Calculated properties

According to r²SCAN, Mg6Au5 (space group Immm) (remark: metallic, and in good metals electrons carry most of the heat) has a ratio of bulk modulus to shear modulus of 2.53, a speed of longitudinal sound waves of 3.62 km/s, a speed of sound (transverse waves) of 1.84 km/s, an average elastic wave velocity v_m of 2.06 km/s, a θ_Debye of 232 K and a minimum lattice thermal conductivity of 0.58 W m⁻¹ K⁻¹.